First-principles data

At the DD-PBE0 on HSE06 geometries level, Si on N's site next to Si on N's site in beta-Si3N4 (space group P63/m) (charge -1, spin 1/2, on the N site with 3 Si at a mean 1.73 Å and the N site with 3 Si at a mean 1.73 Å, about C1 symmetry, nucleus: N with 3 Si at 1.69 to 1.77 Å, 1.77 Å from the atom with the most spin) (remark: this charge is never the stable one) shows an isotropic hyperfine parameter A_iso of ¹⁴N of 38.8 MHz, an axial part b of the ¹⁴N hyperfine interaction (A∥ = a_iso + 2b) of 5.44 MHz, a ¹⁴N nuclear quadrupole coupling constant of -1.31 MHz and a spin-up minus spin-down electron count in the atom's Voronoi cell of 0.124 electrons. At the PBEsol on HSE06 geometries level, the Y–Zr complex (Y_Al–Zr_Al) in w-AlN (charge -1, spin 1, about Cs symmetry, nucleus: N with 2 Al at 1.80 Å, 1 Zr at 2.10 Å and 1 Y at 2.25 Å, 2.1 Å from the atom with the most spin) (remark: sensitive to the k-mesh) shows an isotropic hyperfine parameter A_iso of ¹⁴N of -1.90 MHz, an axial part b of the ¹⁴N hyperfine interaction (A∥ = a_iso + 2b) of -0.60 MHz, a ¹⁴N nuclear quadrupole coupling constant of 0.66 MHz and a spin-up minus spin-down electron count in the atom's Voronoi cell of 0.095 electrons. At the hybrid DFT (HSE06) level, a Rh interstitial defect (Rh_i) in wurtzite GaN (charge +2, spin 1/2, about Cs symmetry, nucleus: N with 4 Ga at 1.95 to 2.02 Å and 1 Rh at 2.41 Å, 2.41 Å from the atom with the most spin) shows an isotropic hyperfine parameter A_iso of ¹⁴N of 44.4 MHz, an axial part b of the ¹⁴N hyperfine interaction (A∥ = a_iso + 2b) of 6.85 MHz, a ¹⁴N nuclear quadrupole coupling constant of -0.70 MHz, an EFG asymmetry parameter η of 0.06, a spin-up minus spin-down electron count in the atom's Voronoi cell of 0.138 electrons and a l = 0 projected spin population in the atom's PAW sphere of 0.016 electrons. According to DD-PBE0 on HSE06 geometries, antisite N on the B sublattice (N_B) in h-BN (space group P63/mmc, No. 194) (at the measured lattice, charge -1, spin 1/2, about Cs symmetry, nucleus: N with 2 B at 1.38 Å, 2.19 Å from the atom with the most spin) (remark: a lower, rearranged state exists) has an isotropic hyperfine parameter A_iso of ¹⁴N of 50.0 MHz, an axial part b of the ¹⁴N hyperfine interaction (A∥ = a_iso + 2b) of 9.04 MHz and a spin-up minus spin-down electron count in the atom's Voronoi cell of 0.171 electrons. At the DD-PBE0 on HSE06 geometries level, the N–Zr complex (N_O–Zr_Al) in alpha-Al2O3 (charge -1, spin 1/2, about C1 symmetry, nucleus: N with 3 Al at 1.83 to 1.92 Å and 1 Zr at 2.06 Å, part of the defect, 2.06 Å from the atom with the most spin) shows an isotropic hyperfine parameter A_iso of ¹⁴N of -1.64 MHz, an axial part b of the ¹⁴N hyperfine interaction (A∥ = a_iso + 2b) of 0.26 MHz, a ¹⁴N nuclear quadrupole coupling constant of -1.36 MHz and a spin-up minus spin-down electron count in the atom's Voronoi cell of -0.003 electrons. According to DD-PBE0 on HSE06 geometries, the B–N complex (B_Si–N_O) in sinoite (Si2N2O) (charge 0, spin 1, about C1 symmetry, nucleus: N with 1 B at 1.55 Å and 2 Si at 1.72 to 1.73 Å, 2.53 Å from the atom with the most spin) has an isotropic hyperfine parameter A_iso of ¹⁴N of 2.53 MHz, an axial part b of the ¹⁴N hyperfine interaction (A∥ = a_iso + 2b) of 1.63 MHz, a ¹⁴N nuclear quadrupole coupling constant of -2.23 MHz and a spin-up minus spin-down electron count in the atom's Voronoi cell of 0.052 electrons.